Q: What does DD-PBE0 on HSE06 geometries give for the H$_{\mathrm{i}}$–Y$_{\mathrm{Al}}$ pair in wurtzite AlN (charge 0, spin 1/2, about Cs symmetry, nucleus: Al with 4 N at 1.85 to 1.93 Å and 1 H at 2.00 Å, 2.0 Å from the atom with the most spin, mean of 2 alike) (remark: this charge is never the stable one)?
A: The aluminum-27 nuclear quadrupole coupling eQV_zz/h is 4.32 MHz and the atomic spin population (Voronoi partitioning) is 0.003 electrons.